formula, space group, functional, remark, total-energy difference E − E(ordered Pmmn) [meV/atom]
C1 N2 Nb3, "Pmmm, No. 47", r²SCAN, doubtful: it includes the strain energy of another functional's geometry, 5.257